{"compound": "TlScIn2Cl6", "space_group": "R-3", "method": "DFT-HSE06", "computed bandgap energy [eV]": 3.6}
{"compound": "MnCo2InC", "space_group": "P4/mmm", "method": "DFT-r2SCAN", "formation energy per atom [eV/atom]": 0.1}
{"compound": "RbH2BrF8", "space_group": "C2/m", "method": "DFT-r2SCAN", "energy separation ΔE to the next valence band [eV]": 1.53}
{"compound": "Ca3Ce2ThN6", "space_group": "C2/m", "method": "r2SCAN shifted to the HSE06 gap", "long-wavelength refractive index": 2.65, "electronic dielectric constant": 7.02, "n at 589 nm": 2.98, "long-wavelength birefringence": 0.233, "optical birefringence at 589 nm": 0.362, "threshold energy for direct absorption of 1 per micrometer [eV]": 2.47}